Calculated properties

Task: estimate the r2SCAN result for an In atom (bonded to 5 O; 3.80 Å from the defect) at an O vacancy with one H 4.2 Å away (charge -1; as H on metal; the missing O was bonded to 1 In and 3 Zn; the metals nearest to the vacant site are Ga at 1.5 Å, In at 1.8 Å, Zn at 2.5 Å, Zn at 2.6 Å and Zn at 3.3 Å) in amorphous InGaZnO_x (In/Ga/Zn molar ratio 1/1/4) (remark: not checked against measurements; a learned potential made the glass; metals trap two of the electrons, and in HSE06 such forms are almost never as stable as charge +1; without the cell's charged background, about 0.2 eV higher per unit of positive charge; with the core hole its sign may differ).
Answer: initial-state In 1s binding-energy shift (relative to its element's mean in the defect-free film) -0.29 eV and initial-state In 1s binding-energy shift (relative to the same atom without the defect) -0.14 eV